Pb$_5$Sn$_2$Se$_7$ (C2/m, #12), (001)-oriented surface, t$_{film}$ = 9.5 Å by MS0 (remark: doubtful: it includes the strain energy of another functional's geometry) -> specific surface energy 0.2 J m⁻²
KMnCl$_3$ (P4/mbm, #127), (100)-oriented surface, t$_{film}$ = 10.3 Å by BLYP (remark: not the ground state; doubtful: it includes the strain energy of another functional's geometry) -> specific surface energy 0.1 J m⁻²
PdAu$_4$In (C2/m, #12), (100)-oriented surface, t$_{film}$ = 4.3 Å by DFT (PBEsol) -> specific surface energy 1.2 J m⁻²
V$_5$Ir (Cmmm, #65), (100)-oriented surface, t$_{film}$ = 8.5 Å by HSE06 hybrid DFT (remark: doubtful: it includes the strain energy of another functional's geometry) -> specific surface energy 3.1 J m⁻²
NbIrCo (P6$_3$/mmc, #194), (11$\bar{2}$0)-oriented surface, t$_{film}$ = 8.4 Å by DFT-LDA (remark: doubtful: it includes the strain energy of another functional's geometry) -> specific surface energy 2.8 J m⁻²
Ta$_2$RuPt (I4/mmm, #139), (100)-oriented surface, t$_{film}$ = 4.0 Å by MS0 (remark: doubtful: it includes the strain energy of another functional's geometry) -> specific surface energy 2.9 J m⁻²
TaVO$_5$ (P4/n, #85), (100)-oriented surface, t$_{film}$ = 3.4 Å by MS1 (remark: doubtful: it includes the strain energy of another functional's geometry) -> specific surface energy 1.6 J m⁻²
Hf$_4$RhPd (Cmmm, #65), (100)-oriented surface, t$_{film}$ = 9.2 Å by PET-OMat-S (machine-learned potential) -> specific surface energy 1.7 J m⁻²
Ba$_2$MgH$_6$ (Fm$\bar{3}$m, #225), (111)-oriented surface, t$_{film}$ = 4.6 Å by rev-vdW-DF2 (remark: doubtful: it includes the strain energy of another functional's geometry) -> specific surface energy 0.4 J m⁻²
Cs$_3$GaF$_6$ (R$\bar{3}$, #148), (11$\bar{2}$0)-oriented surface, t$_{film}$ = 10.1 Å by PET-MAD-S 1.6 (machine-learned potential) (remark: doubtful: the cells may differ in a second way, such as a distortion that only some of them made, so their differences needn't come from the stated change) -> specific surface energy 0.3 J m⁻²
AuAg$_5$ (P4/mmm, #123), (110)-oriented surface, t$_{film}$ = 8.2 Å by PET-OMAD-S (machine-learned potential) -> specific surface energy 1.2 J m⁻²
Co$_5$Ge$_3$ (P6$_3$/mcm, #193), (10$\bar{1}$1)-oriented surface, t$_{film}$ = 7.4 Å by HSE06 hybrid DFT (remark: doubtful: it includes the strain energy of another functional's geometry) -> specific surface energy 1.1 J m⁻²
NaTaN$_2$ (I$\bar{4}$2d, #122), (110)-oriented surface, t$_{film}$ = 11.3 Å by DFT (PBEsol) -> specific surface energy 1.9 J m⁻²
NiSiP$_2$ (P3m1, #156), (11$\bar{2}$0)-oriented surface, t$_{film}$ = 8.6 Å by DFT (PBEsol) -> specific surface energy 0.9 J m⁻²
Ir$_3$Ni (I4/mmm, #139), (100)-oriented surface, t$_{film}$ = 7.5 Å by DFT-LDA (remark: doubtful: it includes the strain energy of another functional's geometry) -> specific surface energy 3.7 J m⁻²
W$_5$Mo$_4$ (C2/m, #12), (100)-oriented surface, t$_{film}$ = 4.7 Å by PET-OMAD-S (machine-learned potential) -> specific surface energy 3.9 J m⁻²
PdCu (R$\bar{3}$m, #166), (11$\bar{2}$0)-oriented surface, t$_{film}$ = 9.4 Å by HSE06 hybrid DFT (remark: doubtful: it includes the strain energy of another functional's geometry) -> specific surface energy 1.5 J m⁻²
Ru$_2$Co$_2$NiAl$_5$ (R$\bar{3}$m, #166), (11$\bar{2}$0)-oriented surface, t$_{film}$ = 8.2 Å by DFT (PBEsol) -> specific surface energy 2.5 J m⁻²
HfIrCoIn (F$\bar{4}$3m, #216), (110)-oriented surface, t$_{film}$ = 4.5 Å by DFT (PBEsol) -> specific surface energy 1.7 J m⁻²
LaLuO$_3$ (P6$_3$/mmc, #194), (11$\bar{2}$0)-oriented surface, t$_{film}$ = 7.6 Å by SevenNet-l3i5 (machine-learned potential) -> specific surface energy 0.9 J m⁻²
Li$_5$CuO$_4$ (P$\bar{1}$, #2), (100)-oriented surface, t$_{film}$ = 13.2 Å by DFT (PBEsol) -> specific surface energy 0.6 J m⁻²
Y$_3$PTe$_2$ (P$\bar{3}$m1, #164), (10$\bar{1}$0)-oriented surface, t$_{film}$ = 7.1 Å by r2SCAN+SOC -> specific surface energy 1.1 J m⁻²
MgPdAuZn (F-43m), (110) surface, 13.3 Å film by HSEsol (remark: doubtful: it includes the strain energy of another functional's geometry) -> specific surface energy 1.2 J m⁻²
Ca$_2$RhAl$_3$ (P6$_3$/mmc, #194), (10$\bar{1}$0)-oriented surface, t$_{film}$ = 4.8 Å by DFT (PBEsol) -> specific surface energy 1.0 J m⁻²